Calculated properties

Formula; Case; Functional; Remark; Reaction energy of the ligand's uptake [eV]
fluorinated m-ZrO2(-111) with 18.0 F/nm²; "reaction Zr* + F* + HCl(g) → ZrCl* + HF(g) at a top Zr atom (originally bonded to 6 F; already out on the surface, 6.4 Å from its lattice site), reconstructed surface, 1.33 nm² cell"; r²SCAN+rVV10; "not checked against measurements; the surface has many rebuilt forms, and lower ones may exist; the surface is metastable, as it has a lower form"; 0.23
fivefold site of ScF3(100); reaction Sc(NH2)* + F* + NH3(g) → Sc(NH2)2* + HF(g) at a top Sc atom (originally bonded to 5 F), A = 1.62 nm² per surface cell; rev-vdW-DF2//r²SCAN+rVV10; "not checked against measurements; includes a rearrangement of the surface"; 1.22
CuCl2(001); reaction Cu* + Cl* + H(Me2amd)(g) → Cu(Me2amd)* + HCl(g) (Me2amd = N,N'-dimethylacetamidinate) at a top Cu atom (originally bonded to 4 Cl), 1.67 nm² cell; HSE06-D3(BJ)//r²SCAN+rVV10; "not checked against measurements; a ligand is more a radical than an anion; a lower magnetic state may exist; its electronic state is in doubt"; 1.46
GaF3(01-12) with one added GaF3 unit; reaction GaBr2* + F* + HBr(g) → GaBr3* + HF(g) at the added Ga atom (originally bonded to 6 F), A = 2.01 nm² per surface cell; HSE06-D3(BJ)//r²SCAN+rVV10; "not checked against measurements; a state may be metastable"; -0.34
fluorinated (0001)-oriented alpha-phase Al2O3, fluorine areal density 10.2×10¹⁴ cm⁻²; reaction Al* + F* + CH3OH(g) → Al(OCH3)* + HF(g) at a top Al atom (originally bonded to 3 F and 3 O), reconstructed surface, 1.37 nm² cell; HSE06-D3(BJ)//r²SCAN+rVV10; "not checked against measurements; the surface has many rebuilt forms, and lower ones may exist"; -0.58
SrF2(111) facet; reaction SrI* + F* + SiI4(g) → SrI2* + SiFI3(g) at a top Sr atom (originally bonded to 7 F), A = 1.29 nm² per surface cell; r²SCAN+rVV10; "not checked against measurements; a state may be metastable"; -0.61
α-AlF3(01-12) (CN = 5 site); reaction Al(OH)* + F* + H2O(g) → Al(OH)2* + HF(g) at a top Al atom (originally bonded to 5 F), A = 1.92 nm² per surface cell; RPBE//r²SCAN+rVV10; not checked against measurements; 0.32
LaCl3(10-10) facet; reaction La(C2H5)2* + Cl* + C2H6(g) → La(C2H5)3* + HCl(g) at a top La atom (originally bonded to 8 Cl), A = 1.96 nm² per surface cell; HSE06-D3(BJ)//r²SCAN+rVV10; not checked against measurements; 3.30
CoCl2(10-14) with one added CoCl2 unit; reaction Co* + en(g) → Co(en)* (en = ethylenediamine) at the added Co atom (originally bonded to 4 Cl), A = 1.49 nm² per surface cell; rev-vdW-DF2//r²SCAN+rVV10; "not checked against measurements; its electronic state is in doubt"; -2.17
β-ZrF4(100) with one added ZrF4 unit; reaction Zr(HCOO)2* + F* + HCOOH(g) → Zr(HCOO)3* + HF(g) at the added Zr atom (originally bonded to 6 F), 1.54 nm² cell; ωB97M-V//r²SCAN+rVV10; not checked against measurements; -0.09
CdF2(111); reaction Cd* + CO(g) → Cd(CO)* at a top Cd atom (originally bonded to 7 F), 1.50 nm² cell; HSE06-D3(BJ)//r²SCAN+rVV10; not checked against measurements; -0.36
CuBr(110) facet; reaction Cu* + Br* + HCl(g) → CuCl* + HBr(g) at a top Cu atom (originally bonded to 3 Br), A = 1.78 nm² per surface cell; HSE06-D3(BJ)//r²SCAN+rVV10; "not checked against measurements; the whole slab distorted, so it may not be the real surface"; 0.30
BaF2(111) facet; reaction Ba* + F* + C2H6(g) → Ba(C2H5)* + HF(g) at a top Ba atom (originally bonded to 7 F), A = 1.48 nm² per surface cell; ωB97M-V//r²SCAN+rVV10; not checked against measurements; 3.19
fluorinated bixbyite Y2O3(111) with 3.1 F/nm²; reaction Y* + pyridine(g) → Y(py)* (py = pyridine) at a top Y atom (originally bonded to 3 O and 3 F), A = 1.94 nm² per surface cell; ωB97M-V//r²SCAN+rVV10; "not checked against measurements; a state may be metastable"; -0.73
amorphous-phase ZrF4; reaction ZrH* + F* + SiH4(g) → ZrH2* + SiH3F(g) at a top Zr atom (originally bonded to 6 F), A = 1.39 nm² per surface cell; HSE06-D3(BJ)//r²SCAN+rVV10; "not checked against measurements; one site of one small amorphous model"; 0.94
fivefold site of CrF3(01-12); reaction Cr(acac)2* + F* + Sn(acac)2(g) → Cr(acac)3* + SnF(acac)(g) at a top Cr atom (originally bonded to 5 F), A = 1.27 nm² per surface cell; r²SCAN+rVV10; "not checked against measurements; a state may be metastable; crowded by its periodic images"; 1.86